Computed values

testibiopalladite (PdSbTe), (001) slab, 6.6-Å-thick slab by PBE => electron affinity 4.6 eV
Si9C [R3m] by PET-MAD-S 1.6 (machine-learned potential) => heat of formation 0.2 eV/atom